Simulation summary

Compound & Symmetry & Functional & Density [g/cm³] & Energy above competing phases [meV/atom] & Cohesive energy [eV/atom] & States at Fermi level [per eV per atom] \\
\hline
ZrTi3Cr2Mn3Fe3 & P3m1 & r²SCAN & 6.68 & 95 & 4.27 & 0.65 \\